DFT results

Within r2SCAN with HSE06 band edges, Zn-site Bi (Bi_Zn) in cubic MgZn₇Se₈ [F4̄3m, no. 216] (atomically ordered alloy, substitution at the 4b Wyckoff site, 4 neighbouring Se atoms, average site–Se distance 2.47 Å) (remark: a further charge may be stable) is found to have a highest stable charge of 1 e and a lowest stable charge of 0.00 e.
Al-site Ru (Ru_Al) in cubic Al₄Sb₃As [P4̄3m, no. 215] (alloy with ordered site occupancies) was studied in DD-RSH-CAM, where its highest stable charge equals 1 e.